| Crystal | Case | Method | Remark | Calculated band centre of the Sn s gap band above the VBM [eV] | Calculated Sn s in-gap band minimum above the valence-band edge [eV] | Calculated upper band edge of the Sn s-derived gap state, measured from the VBM [eV] | Filled fraction of the Sn s in-gap level [%] | Fraction of the Sn s level in the band gap residing on Sn [%] |
|---|---|---|---|---|---|---|---|---|
| MgZnO2 (Pmc21) with Sn on 6.25% of the Mg sites (1.3×10²¹ cm⁻³) | ordered alloy, periodic array of neutral dopants, at the undoped r2SCAN lattice, no spin-orbit coupling | LAK on r2SCAN geometries | not checked against measurements | 1.58 | 1.38 | 1.62 | 100 | 31 |